Simulation summary

| crystal | space group | method | calculated minimum direct band gap [eV] |
|---|---|---|---|
| LiSn3BiTe5 | No. 160 | N12 | 0.413 |